compound	system	theory	electron affinity χ [eV]
CaFAt	2D sheet	r2SCAN	2.08